## VCr₃Pt₁₂ in Im3̄m
DFT-r2SCAN results
magnetic moment per atom: 0.64 μB/atom

## BaSr2IrO6 in C2/m
DFT-r2SCAN results
ΔE_f: -2.21 eV per atom

## WPtCu(100) surface in P4/nmm, 5.5 Å film
r2SCAN+rVV10 results
surface energy γ: 2.75 J m⁻²

## HfAgGe₂(100) surface in P4/nmm, 3.8 Å film
rev-vdW-DF2 results
remark: doubtful: it includes the strain energy of another functional's geometry
surface energy γ: 1.47 J m⁻²

## Sr₄Ca₄SiGe₃ in I4mm
HSE03 results
remark: doubtful: it includes the strain energy of another functional's geometry
energy of mixing ΔE_mix (reference states: SrCaGe and SrCaSi, both in space group P4/nmm): 0.016 meV/atom

## SrAg₂Te₂ in I4/mmm
DFT-r2SCAN results
length of lattice vector a: 4.278 Å
unit-cell edge length c: 15.23 Å
mass density: 6.657 g/cc
average distance from each atom to its closest neighbor: 3.039 Å
shortest interatomic contact: 2.916 Å

## Y₂Ni₄SnGe₃ in P4̄m2, neutral interstitial germanium, 30-atom cell
r2SCAN+rVV10 results
N(E) within ~0.4 eV of E_F: 0.496 states/eV per atom

## AgCu2 in I4/mmm
DFT-r2SCAN results
ΔE_f: 0.09 eV per atom

## In7NP6 in Cm, Ge substituting for In (site 3 of 7), 1 in 21
DFT (LDA) results
remark: doubtful: it includes the strain energy of another functional's geometry
substitutional energy: 0.71 eV

## Hf3S4Se2 in P31m, sheet, 3 layers
HSE06+D3 results
remark: doubtful
ionization energy: 6.52 eV

## Ti5Cu3 in P4/mmm, neutral Ti-on-Cu antisite (site 2 of 2), 32-atom cell
DFT-r2SCAN results
N(E) within ~0.4 eV of E_F: 0.866 states/eV per atom

## Ag₄Al₃ in R3m
DFT (LDA) results
remark: doubtful
N(E) within ~0.2 eV of E_F: 0.346 states/eV per atom

## Ag₄Zn₈Ga in Pmm2
r2SCAN+SOC results
N(E) within ~0.4 eV of E_F: 0.259 states/eV per atom

## In₄Ga₃PAs₆ in P1, neutral antisite arsenic on the gallium sublattice (site 2 of 3), 28-atom cell, from the pure elements
SevenNet-0 (machine-learned potential) results
energy of formation: 1.23 eV

## K₂LaO₆At in Fm3̄m, astatine-site selenium, 1 in 4
HSE12 results
calculated highest occupied to lowest unoccupied eigenvalue gap: 1.364 eV
total spin moment per cell: 1 μ_B
highest spin magnetic moment among all atomic sites: 0.150 μ_B

## In2Ga4As3Sb3 in P31m, (10-10) surface, 12.7 Å film
PET-OMat-S+D3(BJ) (machine-learned potential) results
surface energy γ: 0.61 J m⁻²